Q: What does Boltzmann equation in r2SCAN give for YTa3O6 (space group P63/mcm) (temperature: 300)?
A: The κ_l,avg at room temperature (r²SCAN) is 29.2 W/mK, the worst-direction phonon thermal conductivity k_ph at room temperature (Boltzmann transport, r2SCAN) is 9.87 W/mK, the max-to-min anisotropy ratio of the phonon thermal conductivity at room temperature from r²SCAN BTE calculations is 3.94, the mean relative phonon linewidth at room temperature (BTE, r2SCAN) is 0.47 % and the relative coherence contribution to the lattice thermal conductivity at room temperature (BTE, r2SCAN) is 0.78 %.

Task: estimate the Boltzmann equation in r2SCAN result for orthorhombic V2Ni2Ga2Ge7 (space group Imm2) (temperature: 300).
Answer: κ_l,avg at room temperature (r²SCAN) 10.7 W/mK, mean relative phonon linewidth at room temperature (BTE, r2SCAN) 0.67 % and relative coherence contribution to the lattice thermal conductivity at room temperature (BTE, r2SCAN) 2.50 %

Q: What does Boltzmann equation in r2SCAN give for orthorhombic CsSnBi (space group Imm2) (temperature: 300)?
A: The κ_l,avg at room temperature (r²SCAN) is 0.25 W/mK, the worst-direction phonon thermal conductivity k_ph at room temperature (Boltzmann transport, r2SCAN) is 0.25 W/mK, the max-to-min anisotropy ratio of the phonon thermal conductivity at room temperature from r²SCAN BTE calculations is 1.05, the mean relative phonon linewidth at room temperature (BTE, r2SCAN) is 5.29 % and the relative coherence contribution to the lattice thermal conductivity at room temperature (BTE, r2SCAN) is 11.55 %.

Q: What does Boltzmann equation in r2SCAN give for orthorhombic BaGeSi (space group Pmn21) (temperature: 300)?
A: The κ_l,avg at room temperature (r²SCAN) is 1.09 W/mK, the worst-direction phonon thermal conductivity k_ph at room temperature (Boltzmann transport, r2SCAN) is 0.94 W/mK, the max-to-min anisotropy ratio of the phonon thermal conductivity at room temperature from r²SCAN BTE calculations is 1.29, the mean relative phonon linewidth at room temperature (BTE, r2SCAN) is 2.57 % and the relative coherence contribution to the lattice thermal conductivity at room temperature (BTE, r2SCAN) is 9.50 %.